Simulation summary

Task: estimate the DFT (PBE) result for ordered ReS1.5Se0.5 (P3m1, No. 156) (remark: doubtful: it includes the strain energy of another functional's geometry).
Answer: formation enthalpy -0.21 eV/atom

Task: estimate the PBE+D3(BJ) result for SnHfS2Se2 (Pm, No. 6).
Answer: formation enthalpy -0.92 eV/atom

Q: What does DFT (LDA) give for B5P3As2 (R3m, No. 160)?
A: The formation enthalpy is -0.28 eV/atom.

Q: What does DFT (PBE) give for ordered Ba0.5Ca0.5TiO3 (I-42m, No. 121) (remark: doubtful: it includes the strain energy of another functional's geometry)?
A: The formation enthalpy is -3.04 eV/atom.

Task: estimate the DFT (PBE) result for NiRh2Li2Si2 (Pbam, No. 55).
Answer: formation enthalpy -0.61 eV/atom

Q: What does DFT (PBE) give for Cd4Ni2Lu5 (Pbam, No. 55)?
A: The formation enthalpy is -0.40 eV/atom.

Q: What does DFT (LDA) give for MoWTiC2 (R3m, No. 160) (remark: doubtful: it includes the strain energy of another functional's geometry)?
A: The formation enthalpy is -0.26 eV/atom.

Q: What does DFT (PBE) give for WCrO6 (P4/mmm)?
A: The formation enthalpy is -1.62 eV/atom.

Task: estimate the DFT (PBEsol) result for ordered Sc2Se1.5Te1.5 (Pm, No. 6).
Answer: formation enthalpy -1.39 eV/atom

Q: What does WC give for ordered Pd2Si0.5Ge0.5 (P-6m2, No. 187) (remark: doubtful: it includes the strain energy of another functional's geometry)?
A: The formation enthalpy is -0.48 eV/atom.

Task: estimate the LAK result for InGa2P2As (Imm2) (remark: doubtful: it includes the strain energy of another functional's geometry).
Answer: formation enthalpy -0.47 eV/atom

Q: What does DFT (PBE) give for ordered Ta0.5Nb0.5C (P-6, No. 174)?
A: The formation enthalpy is -0.14 eV/atom.

Task: estimate the LAK result for AlInCdO4 (R3m, No. 160).
Answer: formation enthalpy -2.24 eV/atom

Task: estimate the WC result for ordered In0.5Al0.5As (P4/mmm, No. 123).
Answer: formation enthalpy -0.10 eV/atom

Task: estimate the rSCAN result for In4ZnSiN6 (Cm, No. 8) (remark: doubtful: it includes the strain energy of another functional's geometry).
Answer: formation enthalpy -0.31 eV/atom

Q: What does DFT (PBE) give for ordered Mg0.5Hg0.5Se5 (C2/m, No. 12) (remark: doubtful: it includes the strain energy of another functional's geometry)?
A: The formation enthalpy is -0.05 eV/atom.